crystal, symmetry, case, theory, result
TiGeSi₂N₄O₂, P1, "ε_[010] = +2%, uniaxial", PET-OMAD-S (machine-learned potential), E(ε) − E(0) 2.325 meV atom⁻¹; uniaxial stress σ (positive in tension) 2.897 GPa
Bi₂BrICl₄, -, "2D sheet, both in-plane lattice constants changed by +0.5%", PET-OMAD-S (machine-learned potential), E(ε) − E(0) 0.130 meV atom⁻¹; average in-plane stress (tensile positive) 0.076 N/m